Calculations on CCHCCHCO on Ni(111) with rev-vdW-DF2 yield a shortest C–Ni bond length between adsorbate and surface of 1.83 angstrom, a shortest O–Ni bond length between adsorbate and surface of 1.98 angstrom, a d_max(C-C) within the adsorbate of 1.45 angstrom, a length of the C–H bond in the adsorbed state of 1.10 angstrom and a length of the C–O bond in the adsorbed state of 1.28 angstrom.

Calculations on Cr(CO)₆ on the bare NiAl(110) surface (molecular adsorption, coverage 1.08 nm⁻²) with rev-vdW-DF2 (remark: at best metastable, as a reacted form is lower in r2SCAN+rVV10) yield a shortest bond from adsorbate C to surface Ni of 1.84 angstrom.